Computed values

r2SCAN predicts that Na2InAlSe2S2 (C2, no. 5) has a D_calc of 3.251 g/cm^3, a mean NN distance of 2.452 Å, an a-axis length of 9.124 Å, a lattice parameter b of 9.829 Å, a unit-cell edge length c of 6.458 Å and a β (conventional cell) of 133.7 °.
HSE06 gives Ca4HgO5 (I4/m, no. 87) a calculated lowest direct band-gap energy E_dir of 3.151 eV.